At the r2SCAN meta-GGA level, a dilute Mo solute in Ta3W (space group Immm) shows a heat of solution of Mo on Ta's site of -0.27 eV, a heat of solution of Mo on Ta's site at saturation of 0.17 eV, a change of volume by one atom of Mo on Ta's site of -2.8 Å³ and a binding energy of Mo on Ta's site with a vacancy of -0.18 eV.